We ran GGA-PBE on CsRbCu2Hf2N4 in #121 and found that its average volume per atom is 19.5 Å³/atom.
We ran DFT-LDA on ordered Al0.5In0.5P in #115 and found that its average volume per atom is 22.3 Å³/atom.